Within r2SCAN+rVV10, 1L-SnTe in the SnS-type phase (at -2% strain along the armchair axis with the other axis held, uniform polarization reversal at fixed lattice, s is the path length over all atoms) (remark: not checked against measurements) is found to have a polar displacement of the metal atoms along the armchair direction at s = 0.03 Å of 0.13 Å, a polar displacement of the metal atoms along the armchair direction at s = 0.08 Å of 0.10 Å, a polar displacement of the metal atoms along the armchair direction at s = 0.13 Å of 0.07 Å, a polar displacement of the metal atoms along the armchair direction at s = 0.16 Å of 0.04 Å and a polar displacement of the metal atoms along the armchair direction at s = 0.2 Å of 0.00 Å. An H atom (neighbours In at 1.84 Å (which has 6 O), In at 1.97 Å (5 O), In at 2.18 Å (5 O); nearest O at 2.38 and 2.40 Å) at an O vacancy holding two H (charge 0; as two H on metals; the missing O was bonded to 4 In; nearest metals In at 2.0 Å, In at 2.2 Å, In at 2.3 Å, In at 2.6 Å and In at 3.7 Å) in a-In2O3 was studied in LAK on r2SCAN geometries (remark: such values missed their lab check, which had only other elements; a learned potential made the glass), where its nuclear quadrupole coupling constant C_Q of ²H equals 0.049 MHz and its asymmetry η_Q of the quadrupole coupling tensor equals 0.84. CuNiSb2 [P-3m1] was studied in r2SCAN + spin-orbit coupling (remark: not checked against measurements), where its specific Sharvin conductance, (0001) plane equals 0.551 ×10¹⁵ S/m², its specific Sharvin conductance, (10-10) plane equals 0.677 ×10¹⁵ S/m², its specific Sharvin conductance, (11-20) plane equals 0.688 ×10¹⁵ S/m², its specific Sharvin conductance, (10-11) plane equals 0.622 ×10¹⁵ S/m² and its ⟨G/A⟩ in the ballistic limit, averaged over all plane normals equals 0.632 ×10¹⁵ S/m². A C atom (in C7H5O2Ru; bonded to O and Ru, and to 3 Ru of the surface; one of 2 alike) of reacted RuCpEt(CO)2 (split into C7H5O2Ru (on Ru) and C2H5 (on Ru)) on Ru(0001)-p(2×2)-O (θ = 1/4, hcp sites) (surface coverage 0.99 nm⁻²) was studied in RPBE ΔSCF on r2SCAN+rVV10 geometries (remark: its lab check passed, but had no case like this; other products may be lower), where its C 1s core-level binding energy (CLBE, Fermi-level reference, aligned to one measured peak) equals 285.53 eV. Within r2SCAN meta-GGA, a Na-for-B substitution in zinc-blende boron phosphide [F-43m] is found to have a nearest-neighbour Na–P distance, charge state -2 of 2.24 Å and a distance of the Na atom from the lattice site, charge -2 of 0.68 Å. Within r2SCAN meta-GGA, oxygen vacancy with incorporated nitrogen near the interface between amorphous Al2O3 and the amorphous InGaZn4O7 beneath it (distance from interface 1 into the amorphous InGaZn4O7: 6.4 Å) (remark: one site in one model; not checked against measurements) is found to have a dissociation energy for release of a free N atom, defect charge q = 0 in both initial and final states of 3.63 eV and a N binding energy with E_F at the conduction band edge of a-InGaZn4O7 (free-atom reference, positive = bound) of 4.69 eV. a pair of neutral Cl and Os atoms in vacuum (lowest-energy electronic solution found, head-on encounter, energy as E_CM) was studied in scalar-relativistic MP2 (remark: not checked against measurements), where its r_min(E = 300 eV) equals 0.829 Å. a single C adatom on bare tetragonal W2N(001), of the β-Mo2N type was studied in rev-vdW-DF2 (remark: the surface is metastable, as it has a lower form), where its shortest distance to an W atom at the transition state of the lowest-barrier hop equals 1.94 Å, its height above the topmost atom of the clean surface at the saddle point of the lowest-barrier hop equals 0.94 Å, its Bader charge at the transition state of the lowest-barrier hop equals -1.05 e and its adatom local spin magnetic moment, magnitude, by Hirshfeld analysis at the saddle of the minimum-barrier hop equals 0.00 μB. Within r2SCAN meta-GGA, Mg-doped wurtzite Al0.67Sc0.33N with 6.25% cation substitution and compensating N vacancies on 2.08% of N sites (zero stress, single Al29Sc16Mg3N47 SQS, homogeneous polarization switching via the nonpolar h-BN-like phase) (remark: not checked against measurements) is found to have a transition-state energy for polarization switching, relative to the initial polar state of 83.9 meV per formula unit and a reaction energy of polarization switching, E_final − E_initial, without dopant rearrangement of 18.2 meV per formula unit. A Mo-for-Nb substitution in ferroelectric LN was studied in r2SCAN meta-GGA (remark: the spin is unsure), where its unpaired-electron count n_unp at a net charge of +1 equals 0.0, its unpaired-electron count n_unp at a net charge of 0 equals 1, its unpaired-electron count n_unp at a net charge of -1 equals 2, its unpaired-electron count n_unp at a net charge of -2 equals 3, its μ_Mo in the PAW sphere at defect charge state q = 0 equals 0.73 μB and its μ_Mo in the PAW sphere at defect charge state q = -1 equals 1.42 μB. Within PBE0-D3(BJ), gaseous GeMe3(SMe) is found to have a R(Ge-C), central atom-ligand of 1.944 Å, a R(Ge-S), central atom-ligand of 2.230 Å, an IAO atomic charge at the Ge center of 0.95 e and an atoms-in-molecules (AIM) charge of the central Ge atom of 1.58 e. Within HSE06 on r2SCAN geometries, an O atom (bonded to 1 In and 2 Ga; 3.52 Å from the defect) at an O vacancy holding one H (charge -1; as H on metal; the missing O was bonded to 3 Ga; nearest metals Ga at 1.9 Å, Ga at 2.0 Å, Ga at 2.6 Å, Ga at 3.2 Å and Ga at 3.4 Å) in amorphous indium gallium oxide with an atomic In:Ga ratio of 1:5 (remark: such values missed their lab check; a learned potential made the glass; metals trap two of the electrons, and in HSE06 such forms are almost never as stable as charge +1; the sign means little, as η is near 1) is found to have a ¹⁷O quadrupole coupling constant (C_Q) of 4.83 MHz. The recoil ejection of N from the surface of bare β-Si3N4(10-10) (T = 0 K, cell area A = 1.32 nm², outward recoil ⊥ surface, outermost N bound to 2 substrate Si atoms) was studied in HSE06 on r2SCAN geometries (remark: not checked against measurements), where its unrelaxed removal energy of neutral N (all atoms fixed) equals 7.94 eV. The reaction C3H8(g) → CH(CH3)2* + H* (dissociative adsorption; CH(CH3)2 goes to the Ga atom and H to the N atom) at two bonded surface atoms (bare Ga and bare N) on clean GaN(10-10) (1.32 nm² cell) was studied in transition-state theory on rev-vdW-DF2//r2SCAN+rVV10 (remark: r2SCAN+rVV10 missed its lab check on barriers), where its common logarithm of the barrier-crossing frequency per free site, in s⁻¹, from the gas at 1 Torr and 700 °C equals -1.9, its common logarithm of the barrier-crossing frequency per free site, in s⁻¹, from the gas at 1 Torr and 900 °C equals -1.1, its common logarithm of the barrier-crossing frequency per free site, in s⁻¹, from the gas at 1 Torr and 1100 °C equals -0.6, its log10 k_ads→TS (k in s⁻¹) at 700 °C equals 7.3, its log10 k_ads→TS (k in s⁻¹) at 900 °C equals 8.2 and its log10 k_ads→TS (k in s⁻¹) at 1100 °C equals 8.9. tetragonal P42/nmc HfO2 with Ca substituting 6.25% of the cation sites and charge-compensating vacancies on 3.12% of the O sites (epitaxially strained to the (001) plane of the polar phase at 0% biaxial strain, in its own lowest-energy orientation, single Hf30Ca2O62 SQS) was studied in HSE06 on r2SCAN+rVV10 geometries (remark: not checked against measurements; the tetragonal cell is distorted, and is tetragonal only on average), where its theoretical electronic band gap (counting any defect levels) equals 5.79 eV. Within HSE06 on r2SCAN geometries, an O atom (bonded to 1 In, 1 Ga and 2 Zn; 3.68 Å from the defect) at an O vacancy (charge +2; the missing O was bonded to 2 In and 1 Zn; nearest metals Zn at 2.0 Å, In at 2.1 Å, In at 2.3 Å, Zn at 2.7 Å and Zn at 3.1 Å) in a-InGaZnO4 (remark: such values missed their lab check; a learned potential made the glass; the sign means little, as η is near 1) is found to have a ¹⁷O quadrupole coupling constant (C_Q) of 2.39 MHz. Within HSE06 hybrid DFT, a H interstitial in h-boron nitride [P63/mmc] (expt. lattice, charge state 0, total spin 1/2, point group ≈ C3v) (remark: this charge is never the stable one) is found to have a total net spin on boron atoms of 0.08 electrons, a total net spin on hydrogen atoms of 0.44 electrons and a total net spin on nitrogen atoms of 0.49 electrons. the transition state of the gas-phase reaction HCl + SiF(OSiH3)3 → HF + SiCl(OSiH3)3 (singlet path; second reactant: a molecular model of a fluoride; surface modeled: silica) was studied in ωB97X-D3(BJ), where its forming Si–Cl bond length equals 2.44 Å and its BO_Mayer(Si–Cl) of the forming bond equals 0.62. an unsupported (101) nanosheet comprising 8 cationic layers of orthorhombic Pca21-HfO2 (bare slab, polar direction along c) was studied in r2SCAN+rVV10 (remark: this method missed its lab check; it may have no barrier to the lower form; only metastable), where its Δd_7,8/d_bulk (cation layers counted from the positive-polarization face) equals -11.8 %. the gas-phase insertion Si(CH3)3(N(CH3)2) + SiH2 → CH3N(CH3)Si(CH3)2SiH2CH3 was studied in PBE0-D3(BJ)//ωB97X-D3(BJ) (remark: the same calculation in ωB97M-V missed its lab check on activation energies), where its ΔH‡(298 K) relative to separated reactants on the singlet surface equals -0.7 kJ/mol. aluminum [Fm-3m] (under [111] uniaxial compressive stress) was studied in r2SCAN meta-GGA (remark: past the first instability in r2SCAN), where its volumetric strain (expansion positive) under 14% compressive strain equals -0.5 %, its volumetric strain (expansion positive) under 15% compressive strain equals 0.6 % and its volumetric strain (expansion positive) under 16% compressive strain equals 2.0 %. Within r2SCAN meta-GGA, wurtzite AlN with Lu on 16.7% of the cation sites ((0001) film at -3% biaxial strain, one quasi-random Al40Lu8N48 cell, uniform polarization reversal through the layered hexagonal structure) (remark: the same calculation in r2SCAN+rVV10 missed its lab check; real films switch at far lower fields) is found to have an E_c,int from the path's maximum slope, forward direction of 50.2 MV/cm and an intrinsic switching field from the maximum slope of the energy path, backward of 49.8 MV/cm. Within ωB97X-D3(BJ), gaseous Ta(OH)3⁺ (doublet, cation of: trihydroxotantalum) is found to have a center–ligand internuclear distance R(Ta–O) of 1.828 Å and an O–Ta–O interatomic angle of 120 deg. Within HSE06 on r2SCAN geometries, an O atom (bonded to 3 In and 1 Ga at 1.87 to 2.24 Å) in amorphous In-Ga oxide (In:Ga = 3:1) (defect-free, quenched sample 2) (remark: such values missed their lab check; a learned potential made the glass) is found to have a ¹⁷O quadrupole coupling constant (C_Q) of -2.62 MHz. Within detailed balance with unit sticking on optB88-vdW//rev-vdW-DF2, Zn(C2H5)(dmap) adsorbed on Ni(111) (dmap: 1-dimethylamino-2-propoxide) (remark: the same calculation in rev-vdW-DF2 missed its lab check on binding energies) is found to have a base-10 logarithm of the desorption rate constant in s⁻¹ at 200 °C of -6.4, a base-10 logarithm of the desorption rate constant in s⁻¹ at 300 °C of -2.1 and a base-10 logarithm of the desorption rate constant in s⁻¹ at 400 °C of 1.0. An Y-for-Ti substitution in delta-titanium mononitride was studied in DFT (PBEsol) (remark: not checked against measurements), where its elastic dipole P, with P_ij = P δ_ij (positive for expansion of the host) equals 17.1 eV. gaseous ZnH2 (name: zinc dihydride) was studied in ωB97M-V//ωB97X-D3(BJ), where its cation relaxation energy (E_relaxed − E_neutral geometry) equals -0.10 eV. The reaction Zr* + 4 F* + 3 SiBr4(g) → Zr vacancy + ZrFBr3(g) + 3 SiFBr3(g) at a top Zr atom (originally bonded to 6 F) on (100)-oriented β-ZrF4 surface (lateral cell area of 1.54 nm²) was studied in RPBE//r2SCAN+rVV10 (remark: r2SCAN+rVV10 missed its lab check on which materials etch), where its ΔE_overall per atom removed equals -0.02 eV. Within LAK ΔSCF on r2SCAN geometries, the nearest metal to an H on metal at an O vacancy holding one H (charge +1) in amorphous Ga-Zn oxide (Ga:Zn = 1:1) (remark: not checked against measurements; a learned potential made the glass; without the cell's charged background, about 0.2 eV higher per unit of positive charge; some sites include a lasting rearrangement of the glass) is found to have a Zn 2p ⟨ΔE_b⟩ over 4 Zn sites (zero at the mean Zn binding energy of the film without defects) of 0.08 eV, a Zn 2p BE shift vs. the defect-free film's Zn mean (lowest of 4 Zn sites) of -0.05 eV and a shift in Zn 2p core-electron binding energy (ΔCEBE) from the Zn average of the film without defects, maximum of 4 zinc sites of 0.28 eV. The reaction Ge2H6(g) → GeH3* + GeH3* (dissociative adsorption) at the two atoms of one dimer (bare Si and bare Si) on otherwise hydrogen-covered Si0.5Ge0.5(001)-(2×1) surface (2.46 nm² slab cell) was studied in transition-state theory on ωB97M-V//r2SCAN+rVV10 (remark: r2SCAN+rVV10 missed its lab check on barriers; a lower path may exist; one random arrangement of the alloy), where its log10 k_ads→TS (k in s⁻¹) at 800 °C equals 9.3 and its log10 k_ads→TS (k in s⁻¹) at 1000 °C equals 9.7. gaseous CF3CHF⁺ (singlet, cation of: 1,2,2,2-tetrafluoroethyl radical) was studied in ωB97X-D3(BJ), where its shortest bond distance r(C–F) equals 1.231 Å, its largest carbon–fluorine bond length equals 1.318 Å, its C–C separation equals 1.558 Å and its bond length between C and H equals 1.100 Å. polar orthorhombic (Pca21) Hf0.5Zr0.5O2 with Zn on 3.12% of the cation sites and compensating vacancies on 1.56% of the O sites (stress-free, one quasi-random Zr16Hf15ZnO63 cell, uniform polarization reversal with oxygen crossing the cation planes, through Pbcm) was studied in DFT-LDA (remark: the same calculation in r2SCAN+rVV10 missed its lab check; real films switch at far lower fields), where its E_c,int from the path's maximum slope, forward direction equals 15.9 MV/cm and its intrinsic switching field from the maximum slope of the energy path, backward equals 16.0 MV/cm.